Computed values

1. ordered Sr0.2Ca0.8S (R-3m): PBEsol calculated largest spacing between adjacent energy levels near the Fermi level 2.186 eV, calculated E_LUMO − E_HOMO 2.186 eV
2. In3AsSb2 (I-4m2): PET-MAD-S 1.6 (machine-learned potential) volume 32.7 Å3/atom